First-principles data

## Co$_3$Ga, film with its surfaces parallel to the (100) planes, about 7 Å thick
WC results
density of states within about 0.2 eV of the Fermi level: 1.460 states/eV per atom
spin polarisation near the Fermi level: -68.39 %
largest spin moment on one atom: 1.780 μB

## ThIrBi, film with its surfaces parallel to the (110) planes, about 7 Å thick
mBEEF results
work function: 3.7 eV

## orthorhombic PtTe$_5$ [Cmmm]
MS-B86bl results
remark: doubtful: it includes the strain energy of another functional's geometry
energy of formation: -0.2 eV per atom

## stannite-type Cu₂HgSnTe₄
PBEsol+D3(BJ) results
remark: doubtful: it includes the strain energy of another functional's geometry
energy of formation: 0.0 eV per atom